DFT results

## L12 Ni3Ge
r²SCAN results
volume: 11.0 Å^3/atom

## hexagonal CaPtAs [P-6m2]
HSE06 results
remark: doubtful
DOS near E_F (about ±0.4 eV): 0.291 states/eV per atom

## orthorhombic Pd3Ge [Pnma]
r²SCAN+SOC results
DOS near E_F (about ±0.4 eV): 0.284 states/eV per atom

## rhombohedral Cu4Rh2Al9 [R3]
r²SCAN results
calculated E_g: 0.00 eV